K6Si2H5S4F [P21] by an optimally tuned hybrid => calculated band gap 6.23 eV
Li8Sr3Ca3CuP3N12 [P21] by HSE06 => calculated band gap 3.30 eV